DFT results

Formula & Symmetry & Case & Theory & Remark & Result \\
\hline
BaCuScSe3 & Cmcm & (100) surface, ending in BaCuScSe3 over BaCuScSe3, from the bulk band edges & hybrid DFT (HSE06) & - & VBM depth below vacuum 4.48 eV \\
BiRuSbO6 & P-31c & (10-10) surface, ending in Sb (out of RuSb) over half a plane of O, half a plane of O, Ru (out of RuSb) and Bi2O4, from the bulk band edges & hybrid DFT (HSE06) & - & EA 4.54 eV \\
InGeSe & R3̄m, No. 166 & F_{Se}, at the defect's most favorable μ limit & r2SCAN+rVV10 with HSE06 band edges & - & energy of formation for net charge +1 with the electron chemical potential at the VBM 0.64 eV; energy of formation for net charge -1 with the electron chemical potential at the VBM 1.76 eV \\
Ge₄Se₃S & P1̄, No. 2 & Zr_{Ge}, Wyckoff site 2i, x = 0.24, y = 0.62, z = 0.62 & r2SCAN+rVV10 with HSE06 band edges & further charges may be stable & unpaired electron number in the q = +2 state 0.00; unpaired electron number in the q = +1 state 1 \\
AgGaSe₂ & Pmn2₁, No. 31 & (100) slab, AgGaSe₂-terminated, with AgGaSe₂ beneath & r2SCAN+rVV10 & - & E_surf 0.29 J/m^2 \\
SrAl₂Se₄ & Cccm, No. 66 & La_{Sr} & r2SCAN+rVV10 with HSE06 band edges & further charges may be stable & unpaired electron number in the q = +1 state 0.00; unpaired electron number in the q = 0 state 1 \\
AuGeP & C2, No. 5 & (110) slab, Ge-terminated, with Au beneath, from the bulk band edges & hybrid DFT (HSE06) & - & EA 3.99 eV \\
HfZrO₄ & Pc, No. 7 & La_{Hf}-Sc_{Hf} pair, modeled as an ordered alloy & hybrid DFT (HSE06) & the host may rearrange around La_Hf–Sc_Hf(0) & spin magnetic moment in the 0 charge state 0 μB \\